crystal & space group & functional & result \\
\hline
TaNiPd₂ & I4/mmm, tetragonal & r2SCAN & interband ε_2 at 0.5 eV 1.2; interband ε_2 at 0.75 eV 14; interband ε_2 at 1 eV 21; interband ε_2 at 1.25 eV 21; interband ε_2 at 1.5 eV 24; interband ε_2 at 2 eV 31 \\
La₄AuTe₃ & Cmmm, orthorhombic & r2SCAN+rVV10 & modulus of rigidity 25.6 GPa; Young's modulus of elasticity 67.0 GPa; Poisson's ratio (μ) 0.31; D_calc 7.15 g/cc; bulk modulus under hydrostatic loading 58.9 GPa; elastic anisotropy (universal index) 2.1 \\
Sr₂TiRuO₆ & P4/mmm, tetragonal & r2SCAN & interband ε_2 at 0.5 eV 0.52; interband ε_2 at 0.75 eV 0.14; interband ε_2 at 1 eV 0.05; interband ε_2 at 1.25 eV 0.04; interband ε_2 at 1.5 eV 0.05; interband ε_2 at 2 eV 1.2 \\
C₁₂H₉BrCl₂N₂O₄ & P-1, triclinic & r2SCAN+rVV10 & energy separation between the two highest valence bands 0.07 eV \\